Within transition-state theory on r2SCAN+rVV10 with PBEsol's prefactor, a lone rhodium adatom at an A step on Rh(111) whose edge has aluminum in every second site (remark: this method missed its lab check on barriers; the slab's magnetism may be an artefact; the added element's arrangement is assumed) is found to have a downhill hop rate across the step edge, per path, 25 °C of 0.055 s⁻¹, a downhill hop rate across the step edge, per path, 100 °C of 29 s⁻¹, a downhill hop rate across the step edge, per path, 250 °C of 38000 s⁻¹ and a downhill hop rate across the step edge, per path, 400 °C of 2e+06 s⁻¹.
Within transition-state theory on r2SCAN+rVV10, an isolated Ir adatom at a close-packed step edge of Cu(100) (remark: this method missed its lab check on barriers; the adatom is metastable, as it's lower once it enters or rearranges the surface) is found to have a downhill hop rate across the step edge, per path, 25 °C of 2.9e-18 s⁻¹, a downhill hop rate across the step edge, per path, 100 °C of 3.3e-12 s⁻¹, a downhill hop rate across the step edge, per path, 250 °C of 2.7e-05 s⁻¹ and a downhill hop rate across the step edge, per path, 400 °C of 0.18 s⁻¹.
a lone iridium adatom at an A step on Ir(111) whose edge has copper in every second site was studied in transition-state theory on RPBE with r2SCAN+rVV10's prefactor (remark: the same calculation in r2SCAN+rVV10 missed its lab check on barriers; the added element's arrangement is assumed), where its downhill hop rate across the step edge, per path, 25 °C equals 8.4e-07 s⁻¹, its downhill hop rate across the step edge, per path, 100 °C equals 0.0043 s⁻¹, its downhill hop rate across the step edge, per path, 250 °C equals 72 s⁻¹ and its downhill hop rate across the step edge, per path, 400 °C equals 16000 s⁻¹.
Within transition-state theory on r2SCAN+rVV10 with PBEsol's prefactor, a single Mo adatom at an Ti-substituted close-packed step of Mo(110), with every second edge atom replaced by Ti (remark: this method missed its lab check on barriers; the adatom is metastable, as it's lower once it enters or rearranges the surface; the program warned about an electronic state; the slab's magnetism may be an artefact; the added element's arrangement is assumed) is found to have a downhill hop rate across the step edge, per path, 25 °C of 1.1e-26 s⁻¹, a downhill hop rate across the step edge, per path, 100 °C of 5.9e-19 s⁻¹, a downhill hop rate across the step edge, per path, 250 °C of 3.8e-10 s⁻¹ and a downhill hop rate across the step edge, per path, 400 °C of 2.9e-05 s⁻¹.
Within transition-state theory on r2SCAN+rVV10 with PBEsol's prefactor, a Ru monomer at a triangular-microfacet B step of Ru(0001) with every third edge atom replaced by W (remark: this method missed its lab check on barriers; the program warned about an electronic state; the slab's magnetism may be an artefact; the added element's arrangement is assumed) is found to have a downhill hop rate across the step edge, per path, 25 °C of 10 s⁻¹, a downhill hop rate across the step edge, per path, 100 °C of 2000 s⁻¹, a downhill hop rate across the step edge, per path, 250 °C of 840000 s⁻¹ and a downhill hop rate across the step edge, per path, 400 °C of 2.4e+07 s⁻¹.